Simulation summary

| formula | space group | functional | G-modulus [GPa] | elastic modulus (E) [GPa] | Poisson's ratio ν | ρ$_{calc}$ [g cm⁻³] | bulk modulus (K) [GPa] | Ranganathan–Ostoja-Starzewski anisotropy index |
|---|---|---|---|---|---|---|---|---|
| Ca2MgZn3Ge4 | P-4m2 | r²SCAN | 31.9 | 82.2 | 0.29 | 4.95 | 65.2 | 0.42 |